LiSmSi (space group Pnma) by vdW-DF-cx (remark: 4f moments left out) -> magnetic moment 0.00 μB per atom
CaZr$_2$N$_3$ (space group Immm) by r2SCAN+rVV10 -> magnetic moment 0.00 μB per atom
ZrRuSb (space group F$\bar{4}$3m) by DFT (r2SCAN) -> magnetic moment 0.00 μB per atom
MnTiN$_2$ (space group P$\bar{3}$m1) by DFT (r2SCAN) -> magnetic moment 0.00 μB per atom
Mg$_4$AlTi$_7$O$_{16}$ (space group P$\bar{1}$) by r2SCAN+U (remark: the magnetic order is undecided) -> magnetic moment 0.04 μB per atom
potassium β-ferrite (KFe$_{11}$O$_{17}$) by r2SCAN+U -> magnetic moment 0.00 μB per atom
Li2Mg2Nb5Ir5Zn4Ga2 (space group Imm2) by DFT (r2SCAN) -> magnetic moment 0.00 μB per atom
MnGaN$_2$ (space group I$\bar{4}$2d) by DFT (r2SCAN) (remark: the magnetic order is undecided) -> magnetic moment 0.00 μB per atom
Tl4Ru4O13 (space group F-43m) by DFT (r2SCAN) -> magnetic moment 0.00 μB per atom
BeRh$_2$O$_4$ (space group Fd$\bar{3}$m) by DFT (r2SCAN) -> magnetic moment 0.00 μB per atom
Sc$_{24}$GeTe$_{12}$S$_{23}$ (space group Pmm2) by HSEsol (remark: the magnetic order is undecided) -> magnetic moment 0.03 μB per atom
Sc$_2$Ge$_3$Br$_{12}$ (space group P$\bar{3}$1m) by r2SCAN+rVV10 -> magnetic moment 0.00 μB per atom